Calculated properties

compound, functional, remark, electron barrier height [eV], hole barrier height [eV]
"lead(100) on top of Si3Ge(112) [diamond structure (110)], coincidence cell 2", r2SCAN+rVV10 with HSE06 band edges, this method failed a lab check: a barrier's change between two metals on one substrate, 0.618, 0.207
PtCoO2(0001) on top of strontium metasilicate (10-1), r2SCAN+rVV10 with HSE06 band edges, this method failed a lab check: a barrier's change between two metals on one substrate, 2.51, 3.95